DFT results

Q: What does DFT (r2SCAN) give for TaFeMn2O6(10-17) surface [No. 146] (remark: perhaps lowered by a distortion)?
A: The E_surf is 1.04 J/m^2.

Q: What does DFT (r2SCAN) give for NiErSi(101) surface [No. 62] (ISPIN = 1)?
A: The E_surf is 1.27 J/m^2.

Task: estimate the r²SCAN+rVV10 result for HfEuF7(001) surface [No. 11].
Answer: E_surf 0.41 J/m^2

Q: What does r²SCAN+rVV10 give for POBr2F(111) surface [No. 14] (remark: perhaps lowered by a distortion)?
A: The E_surf is 0.11 J/m^2.